## amorphous SiO2 with 4.1 OH per nm², reaction O-H* + Ru(tmm)(CO)3 → O-Ru(CO)3(tmm·H)* (Ru(tmm)(CO)3 = tricarbonyl(trimethylenemethane)ruthenium) at a full inhibitor layer of 1,3-dimethylimidazol-2-ylidene (bound by IMe + H* → C5H9N2*; 0.7 per nm²), 1.45 nm² cell, gas at 10 Pa
transition-state theory on ωB97M-V//r2SCAN+rVV10 results
remark: not checked against measurements; one patch of a glass that a learned potential made; the slab has a lower form; with estimated vibrations
kB T² d ln k/dT for the reaction from the adsorbed state at 250 °C: 1.37 eV
log10 of the surface reaction rate constant relative to the adsorbed state, k in s⁻¹, T = 250 °C: -1.2
lg(k_rev/s⁻¹), T = 250 °C: 0.7
lg(rf / s⁻¹) per site, reverse reaction excluded, T = 250 °C: -8.5

## hcp ruthenium metal, substitutional vanadium dopant paired with a Ru vacancy, at the lowest point of the migration energy curve
DFT-PBEsol results
remark: a rival form or path lies close; this method missed its lab check
P_min, lowest principal value of the elastic dipole tensor Pij (P > 0 for expansion): -9.9 eV
middle principal value of the elastic dipole tensor Pij (positive = expands the crystal): -9.8 eV
elastic dipole tensor, max. principal value (> 0 for expansion): -9.5 eV

## bilayer of α-In2Se3-type Ga2S3 (fourfold side up) on α-In2Se3-type Ga2S3 (fourfold side down) sliding from AbBcA BaCcB to AbBcA CbAaC stacking, stacking notation starts at the bottom, capitals mark anions
rev-vdW-DF2 results
remark: not checked against measurements; sensitive to the choice of valence shells
interlayer binding energy Eb: 16.99 meV/Å^2
τ_max for interlayer sliding: 333 MPa

## Zn-Ta codoped zincblende GaN with 8.33% and 4.17% of the cations replaced, respectively, zero external stress, random alloy modelled by one Ga42Zn4Ta2N48 SQS
DFT-r2SCAN results
remark: not checked against measurements
ΔE relative to wurtzite: 47.8 meV per formula unit

## reaction Rh(EtCp)(cod)(g) + 9/4 CH3CH2OH(g) → Rh(s) + 9/4 CH2CO(g) + 15/2 C2H4(g), cod: 1,5-cyclooctadiene
r2SCAN+rVV10//rev-vdW-DF2 results
remark: this method missed its lab check, putting depositions too far uphill
reaction energy (electronic): 8.27 eV
reaction free energy at 200 °C with each gas at 1 bar: 2.03 eV
reaction free energy at 300 °C with each gas at 1 bar: 0.89 eV
reaction free energy at 400 °C with each gas at 1 bar: -0.24 eV

## amorphous phase of In-Ga-Zn-O with 1:2:1 cation stoichiometry, O atom (bonded to 2 In, 1 Ga and 1 Zn at 1.92 to 2.29 Å), quenched sample no. 4, free of defects
DFT-r2SCAN results
remark: such values missed their lab check; a learned potential made the glass
¹⁷O quadrupolar coupling constant C_Q: 2.70 MHz
asymmetry ηQ of the quadrupole coupling tensor: 0.33

## pristine Cu(111), F atom (bonded to C; one of 6 alike) of intact adsorbed hexafluoroacetylacetone (enol), adsorption density 1.14 nm⁻²
r2SCAN ΔSCF on r2SCAN+rVV10 geometries results
remark: its lab check passed, but had no case like this
fluorine 1s electron binding energy below the Fermi level after calibration against a single experimental peak: 687.34 eV

## A-type lanthanum(III) oxide, (Si(La)–H(i)) defect complex, ground-state configuration in each charge state
DFT-HSE06 results
remark: not checked against measurements
formation energy change ΔE_form of the defect in charge state 0 for a -1.5% hydrostatic change in cell volume: -8 meV
formation energy change ΔE_form of the defect in charge state 0 for a +1.5% hydrostatic change in cell volume: -17 meV
formation enthalpy change of the defect in charge state 0 with -2% equibiaxial strain in the (001) plane: -449 meV
formation enthalpy change of the defect in charge state 0 with +2% equibiaxial strain in the (001) plane: 241 meV
formation enthalpy change of the defect in charge state 0 with uniaxial loading along [100] to -1% strain, preferred orientation: -49 meV
formation enthalpy change of the defect in charge state 0 with uniaxial loading along [100] to +1% strain, preferred orientation: -2 meV

## bare TiN(100), reaction Ru(C6H6)(chd) → Ru(chd)* + C6H6* (Ru(C6H6)(chd) = (benzene)(1,3-cyclohexadiene)ruthenium) at a full inhibitor layer of acetic acid (bound by AcOH → C2H3O2* + ½ H2; 5.6 per nm²), less one molecule per cell,, 1.78 nm² cell, gas at 10 Pa
transition-state theory on r2SCAN+rVV10 results
remark: not checked against measurements; a by-product's leaving isn't counted; from a constrained structure, not a true saddle; its electronic state is in doubt; the product can fall back, so it assumes a further step that takes 1 s; with estimated vibrations
common logarithm of the net per-site reaction rate in s⁻¹ at 150 °C, competition from other reactions ignored: -3.3
common logarithm of the net per-site reaction rate in s⁻¹ at 250 °C, competition from other reactions ignored: -5.1
common logarithm of the net per-site reaction rate in s⁻¹ at 350 °C, competition from other reactions ignored: -6.3

## amorphous phase of In-Ga-Zn-O with 1:1:4 cation stoichiometry, Ga atom (bonded to 4 O; 3.51 Å from the defect) at an O vacancy (charge 0; the missing O was bonded to 4 Zn; nearest metals Zn at 1.7 Å, Zn at 1.8 Å, Zn at 2.0 Å, Zn at 2.1 Å and Zn at 2.8 Å)
DFT-r2SCAN results
remark: not checked against measurements; a learned potential made the glass; with the core hole its sign may differ
ΔEB(Ga 1s, initial state) with respect to the pristine-film Ga average: -0.13 eV
initial-state contribution to the Ga 1s binding energy shift, referenced to the same atom with no defect present: 0.03 eV

## Si dangling bond (backed by three O) with added O near the interface of SiO2 on the polar faces of 4H-SiC, a-SiO2, 4.6 Å from interface 1 with the Si-terminated (0001) face of 4H-SiC
DFT-HSE06 results
remark: one site in one model; a lower structure may be missing; the passivant also bonds to other atoms; this method missed its lab check
Et − Ev (0/-1), 4H-SiC: 0.53 eV

## Si dangling bond back-bonded to two N and one O near the Si2N2O/Si(001) interface, 3.4 Å into the amorphous Si2N2O from interface 2, total charge 0, reaction: Si• + NH3 → Si-NH2 + H
LC-ωPBE results
remark: one path at one site in one model; the bonds that change differ from those named; the released atom ends up bonded, not free; an end point may not be fully relaxed; not checked against measurements
relative energy of the transition state (zero: separated neutral dangling bond and NH3 gas molecule): 1.96 eV

## tantalum boride Ta3B2 (P4/mbm, No. 127), (100) surface orientation, [001] transport direction, no grain boundaries, purely diffuse surface scattering
r2SCAN + a Boltzmann size-effect model results
remark: not checked against measurements; its bulk resistivity comes from a calculation that missed its lab check
electrical resistivity at T = 295 K for a square cross-section interconnect line with 5 nm width: 27.8 μΩ cm
electrical resistivity at T = 295 K for a square cross-section interconnect line with 10 nm width: 17.4 μΩ cm
electrical resistivity at T = 295 K for a square cross-section interconnect line with 20 nm width: 11.9 μΩ cm

## *C2H5 + *O → *CH3CH + *OH on Mo(111)
rev-vdW-DF2 results
remark: this method missed its lab check
E_act vs. separately adsorbed reactants: 1.13 eV

## amorphous Si3N4 with 4.3 NH2 and 4.3 NH per nm², reaction N-H* + Ru(EtCp)2 → N-Ru(EtCp)* + EtCpH (Ru(EtCp)2 = bis(ethylcyclopentadienyl)ruthenium) at a full inhibitor layer of acetic acid (bound by AcOH + NH2* → C2H3O2* + NH3; 4.3 per nm²), less one molecule per cell,, 1.16 nm² cell
HSE06-D3(BJ)//r2SCAN+rVV10 results
remark: not checked against measurements; a spectator ligand has slipped on or left its metal; an unconfirmed saddle; its edge-sharing tetrahedra may be unusually reactive; one patch of a glass that a learned potential made; the slab has a lower form
ΔE‡ relative to the separated reactants: 2.49 eV
activation energy Ea referenced to the adsorbed state: 3.47 eV
shift of the transition-state energy by the inhibitor, inhibited less uninhibited surface, each at its best site: 0.82 eV

## [Zn(C3H4N2)(H2O)5]²⁺(aq), octahedral, singlet, ligand bound by 1 ring N, protonated at ring N; ligand, in any protonation state: imidazole
ωB97M-V/SMD//B3LYP-D4 with no outer waters results
ε_HOMO: -9.369 eV
LUMO eigenvalue (state may have diffuse character): 0.349 eV
implicit solvation energy: -833.8 kJ/mol
electric dipole moment with respect to the center of mass: 6.66 D